[r2SCAN] ordered Hf0.6Ti0.4S0.8Se1.2, sheet: cell parameter a = 3.648 angstrom, b-axis lattice constant = 15.87 angstrom, thickness excluding van der Waals radii = 3.207 angstrom
[HSE06] Sc6Sb3AsSe2 in C2/m, neutral Se-on-Sc antisite (site 1 of 2), 36-atom cell: N(E) within ~0.4 eV of EF = 0.307 states/eV per atom
[r²SCAN+SOC] La2Pd2Sn in P4/mbm: atomic volume = 25 Å^3/atom
[PBEsol] CoGaGe, (110) film, about 10 Å thick (on the ordered crystal's own axes), with Ni for the outermost Co: calculated E_gap = 0.0 eV
[HSE12] Mg3Y3AuCu2 in P-62m, (10-10) surface, 12.8 Å film: calculated E_gap = 0.0 eV
[HSE06+D3] CdI2-type VBr2 in P-3m1, sheet, layer count 1 (remark: not the ground state): net magnetization = 1.0 μ_B/atom
[r2SCAN] ordered In0.8Ga0.2As0.2Sb0.8 (1 0 0) surface in I-4m2, thickness t = 4.5 Å: surface energy per unit area = 0.4 J/m2
[PBEsol] CdHgZnTe3 in P3m1, neutral Te vacancy (VTe) (site 1 of 6), calculated in a cell of 36 atoms: calculated HOMO-LUMO energy gap ΔEHL = 0.157 eV
[MS1] FeCoAl2 (1 1 0) surface in Fm-3m, thickness t = 10.0 Å (remark: doubtful): E_vac − EF = 4.6 eV
[r2SCAN] Fe3PtPd2 in Pmmm, neutral antisite Fe on the Pt sublattice (FePt), calculated in a cell of 36 atoms: mean radial displacement of the defect's first coordination shell (positive outward) = -0.023 angstrom, maximum host-atom displacement = 0.049 angstrom
[r2SCAN] ordered Ta0.5Nb0.5C in P-6m2: cell parameter a = 3.697 angstrom, lattice constant c = 4.426 angstrom
[r2SCAN] Lu4Pd3PtSi4 in C2: D_calc = 9.547 g/cm3, mean nearest-neighbour distance = 2.585 angstrom, cell parameter a = 5.683 angstrom, b-axis lattice constant = 14.29 angstrom, lattice constant c = 5.682 angstrom, β angle of the conventional unit cell = 90.09 deg